Within transition-state theory on HSE06-D3(BJ)//r2SCAN+rVV10 with a ωB97M-V cluster correction, the reaction N-Si(SiCl3)(NH2)2* + NH3 → N-Si(NH2)3* + SiHCl3 (co-reactant's ligand exchange; following N-H* + Si2Cl6 → N-Si(SiCl3)Cl2* + HCl and then N-Si(SiCl3)Cl2* + NH3 → N-Si(SiCl3)Cl(NH2)* + HCl and then N-Si(SiCl3)Cl(NH2)* + NH3 → N-Si(SiCl3)(NH2)2* + HCl; the grafted Si is bonded to one NH of the surface; SiCl3 = trichlorosilyl) on β-Si3N4(0001) with respective NH2 and NH surface densities of 6.0 and 6.0 nm⁻² (A_cell = 1.50 nm²) (remark: r2SCAN+rVV10 missed its lab check on barriers) is found to have a log10 of the barrier-crossing rate in s⁻¹ per vacant site from the gas phase at 100 °C and 1 Torr of -3.3, a log10 of the barrier-crossing rate in s⁻¹ per vacant site from the gas phase at 200 °C and 1 Torr of -2.3, a log10 of the barrier-crossing rate in s⁻¹ per vacant site from the gas phase at 300 °C and 1 Torr of -1.7, a log10 of the barrier-crossing rate in s⁻¹ per vacant site from the gas phase at 400 °C and 1 Torr of -1.2, a decadic logarithm of the unimolecular rate constant (s⁻¹) for reaction of the adsorbed complex at 100 °C of 1.9 and a decadic logarithm of the unimolecular rate constant (s⁻¹) for reaction of the adsorbed complex at 200 °C of 3.8. Mg solute in TaN (space group P-62m, no. 189) (rich limits from the elemental reference phases or the onset of spontaneous vacancy formation, neglecting secondary compound phases) was studied in DFT (r2SCAN) (remark: this method missed its lab check; may not be converged with the cell's size; this route is in doubt), where its equilibrium activation energy Q for diffusion via Ta vacancies in the Ta-rich limit, measured from its lowest-energy site equals 7.22 eV and its Q (V_Ta mechanism, equilibrium, N-rich, from the most stable site) equals 4.52 eV. Within HSE06 on r2SCAN geometries, an In atom (bonded to 5 O; 3.80 Å from the defect) at an O vacancy (charge +2; the missing O was bonded to 3 In; nearest metals In at 2.2 Å, In at 2.4 Å, In at 2.7 Å, Zn at 2.9 Å and In at 3.4 Å) in amorphous oxide of In and Zn in the atomic ratio 5:1 (remark: such values missed their lab check, which had only other elements; a learned potential made the glass) is found to have a ¹¹⁵In quadrupolar coupling constant C_Q of 127 MHz. Within r2SCAN+rVV10//rev-vdW-DF2, the reaction SiCl4* → SiCl3* + Cl* on Co/Si-terminated CoSi(100) precovered with 1.9 (Cp) per nm² (1.56 nm² cell) (remark: the same calculation in rev-vdW-DF2 missed its lab check on clean surfaces' barriers; DFT didn't follow the whole path; the slab's lower magnetic state isn't used; the clean surface's cell may differ in width) is found to have a transition-state energy relative to that on the clean surface, both referenced to the gas phase of -0.25 eV. Interstitial Mo in BN (space group F-43m) (neutral) was studied in DFT-PBEsol (remark: from a small supercell, whose images affect the defect strongly), where its on-site force constant of Mo along the softest direction equals 66.0 eV/Å², its intermediate principal value of the onsite force-constant tensor Φ_ii of the molybdenum atom equals 69.9 eV/Å² and its on-site spring constant k_max of molybdenum in the direction of greatest stiffness equals 76.7 eV/Å². Br migration by the interstitial mechanism in NiSi (space group Pnma) (at rest Br takes a site of Si and pushes that atom out, at the highest saddle for diffusion in three dimensions, Br next to 3 Ni and 3 Si, host Si displaced off the lattice sites) was studied in DFT (r2SCAN), where its d_min(Br-Ni) equals 2.21 Å, its d_min(Br-Si) equals 2.28 Å and its d(Br–V_Si) with the vacancy at the nearest ideal Si site equals 1.55 Å. Within DFT (r2SCAN), an extra He atom in amorphous Ti37Al27C36 (in one cell, at the most stable site, with nearby atoms Ti 1.99, C 2.57, C 2.63 Å away) (remark: a most stable site has a host atom moved to another place, and a lower one may have been missed; a learned potential made the glass) is found to have a wavenumber of the lowest of three localised helium modes in a rigid host of 309 cm⁻¹, a He local vibrational mode (LVM) frequency (middle of three, fixed host) of 337 cm⁻¹ and a helium vibrational wavenumber in the fixed host (highest of three modes) of 537 cm⁻¹. Within HSE06-D3(BJ)//r2SCAN+rVV10, the etch step Br2(g) → Br (on a further Ge) + Br (on a further Ge), with the surface's Ge-Ge and Ge-Ge parted, and Ge-F formed, and Ge-F parted (the first reaction of Br2 near the Ge-Ge back bond of (*Ge)GeF3; once the site has reacted with 2 F2) on Ge(111), with one F on each top Ge atom (1.25 nm² cell) (remark: r2SCAN+rVV10 missed its lab check on barriers; an adsorbed atom starts beneath the surface; another bond may react more easily) is found to have an activation energy from the adsorbed state of 1.29 eV, an E_TS − E_separated reactants of 1.01 eV, a barrier height for the reverse reaction of 1.36 eV and a maximum energy climb along the reaction path, from any state to a later one of 1.29 eV. Within r2SCAN+rVV10 + harmonic transition-state theory on rescaled r2SCAN geometries and vibrations, diffusion of interstitial C in NiSi2 (space group Fm-3m, no. 225) (remark: not checked against measurements; most of the impurity would be trapped at vacancies, so a measured diffusivity would be lower) is found to have a log10 diffusivity (m²/s, T = 100 °C) of -13.8, a log10 diffusivity (m²/s, T = 400 °C) of -10.7, a log10 diffusivity (m²/s, T = 800 °C) of -9.2, an effective activation energy of diffusivity, −k_B d(ln D)/d(1/T), at 400 °C of 0.53 eV and a log10 of the diffusion pre-exponential factor D_0 (m²/s) at 400 °C of -6.7. Within DFT (r2SCAN), an ordered alloy with beryllium at a site fraction x = 1/8 on the indium sublattice of InP (space group F-43m, no. 216) (cell formula In7BeP8, SG F-43m, charge 0, shear plane (111), shear direction [11-2], other σ_ij = 0) is found to have a d(Be–P) of the most stretched bond at shear strain γ = 17.5% of 2.311 Å, a d(Be–P) of the most stretched bond at shear strain γ = 21% of 2.325 Å, a d(Be–P) of the most stretched bond at shear strain γ = 24.5% of 2.341 Å, a d(Be–P) of the most stretched bond at shear strain γ = 28% of 2.359 Å, a d(Be–P) of the most stretched bond at shear strain γ = 31.5% of 2.380 Å and a d(Be–P) of the most stretched bond at shear strain γ = 35% of 2.405 Å. CHC(O)CC(O)O* dissociation to CC(O)CC(O)O* + H* at the (100) surface of iridium was studied in optB88-vdW//rev-vdW-DF2 (remark: the same calculation in rev-vdW-DF2 missed its lab check), where its energy barrier for the surface reaction from the adsorbed initial state equals 1.04 eV. Within r2SCAN on r2SCAN+rVV10 geometries, a C atom (in C4H12NO3Si; bonded to H, N, O and C) of the adsorbed product of the step O-SiH2(NEt2)* + O3 → O-SiH2(NEtCHMe-OOOH)* (earlier: SiH2(NEt2)2 binds at O-H and loses NEt2 as HNEt2) on α-cristobalite SiO2(101) slab with single (Q3) silanols at a coverage of 4.9 nm⁻² (0.61 nm⁻² coverage) (remark: the product may have lower forms) is found to have a net Bader charge of the carbon atom in the ground state of 0.80 e, an atoms-in-molecules (AIM) charge on C with the core vacancy present and its charge counted of -0.31 e and a ΔN_Bader of the adsorbate (core-hole state minus ground state, overestimates charge transfer) of 0.08. Within rev-vdW-DF2//r2SCAN+rVV10, the ligand transfer O* + CH3COCl → O-CO(CH3)* + Cl*, which hands Cl to a top Mg atom (originally bonded to 5 O) on adsorbate-free MgO(100) (1.41 nm² slab cell) (remark: not checked against measurements) is found to have an activation energy from the adsorbed state of 0.12 eV, an E_TS − E_separated reactants of -0.29 eV, a barrier height for the reverse reaction of 0.89 eV and a maximum energy climb along the reaction path, from any state to a later one of 0.12 eV. ZrO2:Pr (Pca2₁, 6.25% cation-site substitution, 1.56% of O sites vacant for charge balance) (zero external stress, one special quasi-random Zr30Pr2O63 cell, domain-wall-free switching with interchange of the spacer and polar layers) was studied in HSE06 on r2SCAN+rVV10 geometries (remark: not checked against measurements), where its switching barrier E_b equals 33.6 meV per formula unit. Within rev-vdW-DF2 on r2SCAN+rVV10 geometries, the reaction Si-O + CH3OH → Si-OCH3 + H-O of one molecule with one Si-O bond in amorphous SiOCN network in which 11% of the atoms are hydrogen (simulation cell Si40O40N18C10H14) (arithmetic mean across 3 typical bonds) (remark: barely checked against measurements; the glass is a bond-switching model; probably about 0.2 eV too low, to judge by coupled cluster on molecules; at some sites the attacked bond doesn't fully break; at some sites a higher saddle may lie on the way) is found to have a barrier height ΔE‡ relative to the infinitely separated molecule and glass of 2.20 eV and an E_act with respect to the molecule's most favorable state next to the bond of 2.72 eV. Within PBEsol on HSE06 geometries, Au on Si's site next to interstitial Na in diamond cubic Si (space group Fd-3m) (charge +1, spin 1/2, about Cs symmetry, nucleus: Si with 3 Si at 2.28 to 2.47 Å, 1 Au at 2.49 Å and 1 Na at 2.57 Å, 3.84 Å from the atom with the most spin) (remark: the ground state is unsure; rough, as it's sensitive to the k-mesh; the isotropic part lacks core polarization) is found to have an isotropic ²⁹Si hyperfine parameter A_iso of 6.30 MHz and a ²⁹Si anisotropic hyperfine parameter b (with A∥ = a + 2b) of 0.76 MHz. Hf-substituted cubic SrTiO3 (Pm-3m) ([Hf] = 1.0×10²¹ cm⁻³, 6.25% of Ti sites) (periodic neutral impurities, r2SCAN lattice of the undoped host, spin-orbit coupling neglected) was studied in TASK on r2SCAN geometries (remark: not checked against measurements; forms that distort the whole host were lower), where its shift with doping of the lowest-lying state of the split conduction band minimum (CBM) equals 0.044 eV, its spectral weight of the lowest level of the split conduction band edge equals 82 %, its doping-induced shift of the second-lowest level of the split conduction band edge equals 0.258 eV and its fraction of conduction-band-edge spectral weight in the second lowest of the split levels equals 16 %. A Ru atom (bonded to 4 O, and to O of the surface) of intact adsorbed RuO4 on clean m-HfO2(001) (0.95 nm⁻² coverage) was studied in r2SCAN on r2SCAN+rVV10 geometries (remark: the surface is metastable, as it has a lower form; a bond of the surface opens; less sure, as electrons probably drifted into a level that the hole pulls down), where its atoms-in-molecules (AIM) charge on Ru with the core vacancy present and its charge counted equals 1.52 e and its ΔN_Bader of the adsorbate (core-hole state minus ground state, overestimates charge transfer) equals 0.70. Within DFT (r2SCAN), orthorhombic antipolar ZrO2 (space group No. 61, Pbca) containing silicon on 6.25% and titanium on 6.25% of its cation sites (stress-free, Zr28Si2Ti2O64 SQS supercell, one configuration) (remark: not checked against measurements; the monoclinic phase is strongly distorted) is found to have a ΔE vs. monoclinic (P2_1/c) of 85.9 meV per formula unit. Within DD-PBE0 on HSE06 geometries, a defect pair of a F-on-O substitution and a Mg-on-Al substitution in theta-Al2O3 (charge state +1, S = 1/2, at the O site coordinated by 3 Al (mean bond length 1.83 Å) and the Al site coordinated by 6 O (mean bond length 1.93 Å), approximately C1 symmetry) (remark: HSE06, which gave the structure, may spread the hole too far) is found to have a net spin magnetization summed over all Al sites of -0.01 electrons, a net spin magnetization summed over all F sites of 0.00 electrons, a net spin magnetization summed over all Mg sites of 0.00 electrons and a net spin magnetization summed over all O sites of 1.02 electrons. An ordered monolayer of the carboxylic acid C13H26O2 (R-COOH → RCOO* + H*, R = dodecyl, H* on a surface anion) on uncoated AlN(10-10) substrate (2.59 × 10¹⁴ molecules/cm², 2 per cell) was studied in optB88-vdW on rev-vdW-DF2 geometries (remark: not checked against measurements), where its energy change per molecule on reaction of the gas with the uncoated surface (negative if energy is released) equals -5.85 eV. an unsupported w-GaN(10-10) film (P6_3mc, 6 cation layers) (2×1 lateral cell (33 Å²), no adsorbates, 1 substitutional Y at Ga sites, dopants in the subsurface cation layer) was studied in PBEsol on r2SCAN+rVV10 geometries (remark: not checked against measurements), where its solution energy (taking up rock-salt YN and giving off wurtzite GaN) equals 1.185 eV per Y and its doping-induced shift of the dopant-side vacuum level relative to the far-side vacuum level equals -0.50 eV. Within hybrid DFT (HSE06), P at an interstitial site in ordered AlSb0.5As0.5 (space group P-4m2, no. 115) (alloy with ordered site occupancies) (remark: a lower state may be missing; this method missed its lab check on levels) is found to have an emission FWHM at 300 K for hole capture in charge state -1 of 0.30 eV. interphase-boundary diffusion of N along coincidence-matched Rh(111)/β-Si3N4(0001) (near-coincidence 25:3 cell, rotated through 30°, Si3N4 layer under 2% and 2% in-plane strain) was studied in DFT-PBEsol (remark: the same calculation in r2SCAN missed its lab check; an idealized interface), where its excess energy of N on a substitutional site over the most favorable N configuration there equals 0.54 eV and its interstitial N energy relative to the most stable N site there equals 0.00 eV.